Compound	Space group	Case	Theory	Remark	Result
low-cristobalite SiO2 (101) facet terminated by single silanols at 4.9/nm²	-	Hf atom (in C4H14HfN3; bonded to 3 N, and to 2 O of the surface) of the adsorbed product of the step O-Hf(C5H5)(NMe2)2* + NH3 → O-Hf(NH2)(NMe2)2* + CpH (earlier: HfCp(NMe2)3 binds at O-H and loses NMe2 as HNMe2), coverage 0.61 per nm²	r2SCAN on r2SCAN+rVV10 geometries	the product may have lower forms	Q_Bader of Hf (ground state) 2.44 e; Bader atomic charge q(Hf) in the core-hole final state, hole charge counted 2.49 e; Bader electrons gained by the adsorbate upon core-hole creation (overestimates the charge transfer) 0.22
low-density amorphous InGaZnO4 (5.24 g/cm³)	-	O atom (bonded to 1 In, 1 Ga and 1 Zn; 3.79 Å from the defect) at an O vacancy (charge 0; the missing O was bonded to 1 Ga and 2 Zn; nearest metals Ga at 1.6 Å, Zn at 1.7 Å, Zn at 2.1 Å, Zn at 2.9 Å and Ga at 3.0 Å)	HSE06 on r2SCAN geometries	such values missed their lab check; a learned potential made the glass; includes a lasting rearrangement of the glass	C_Q (e²qQ/h) of ¹⁷O 3.92 MHz
monoclinic HfO2	P21/c	Mo on Hf's site, charge -1, spin 3/2, about C1 symmetry, nucleus: O with 3 Hf at 2.08 to 2.13 Å, 2.69 Å from the atom with the most spin	r2SCAN on HSE06 geometries	-	¹⁷O NQCC 1.67 MHz; spin density integrated over the atom's Voronoi cell 0.051 electrons
silicon	-	H_i-C_i complex, net spin 0 μB at charge +1 and 1 μB at charge 0	DD-r2SCAN	-	ε(0/+1) − E_v 0.51 eV; E_c − ε(0/+1) 0.64 eV